Q: What does mBJ give for substitutional C on the N site (C(N)) (next to 3 Si) in hexagonal Ge₃Si₃N₈ in P6̄ (site fraction 1/16)?
A: The largest local spin magnetic moment μ_spin is 0.420 μB.